Computed values

Within HSE06 hybrid DFT, KNa3I4 (space group Pm-3m) (remark: doubtful: it includes the strain energy of another functional's geometry) is found to have an enthalpy of mixing ΔH_mix from the Fm-3m end members NaI and KI of 28.36 meV/atom.